When the lithium interstitial (Li_i) in GaAs (charge +1, atom: As with 4 Ga at 2.48 to 2.50 Å and 1 Li at 2.50 Å, 2.5 Å from the defect) is calculated with r2SCAN, the Bader charge of As (ground state) is -0.81 e and the change in the Bader charge of As (from the perfect crystal) is -0.14 e.